At the a collision-limit estimate on ωB97M-V//PBE0-D3(BJ) with Lindemann falloff level, the gas-phase reaction cyclo[C(CH3)(SiH3)CHCHCHCH] → cyclo[C(SiH3)CHCHCHCH] + CH3 (remark: not checked against measurements) shows a log10 of an upper bound on the rate constant in s⁻¹ (300 °C, in 100 Pa of N2) of -8.1. At the a collision-limit estimate on r2SCAN-D4//PBE0-D3(BJ) with Lindemann falloff level, the gas-phase reaction Si(CH3)3(OH) → Si(CH2)(CH3)2(OH) + H (remark: not checked against measurements) shows a log10 of an upper bound on the rate constant in s⁻¹ (300 °C, in 100 Pa of N2) of -19.6.